DFT results

cubic hafnium tantalum carbide Hf₃TaC₄ (No. 215) was studied in MS2 (remark: doubtful: it includes the strain energy of another functional's geometry), where its ΔH_mix relative to HfC (F-43m) and TaC (F-43m) equals -26.44 meV atom⁻¹.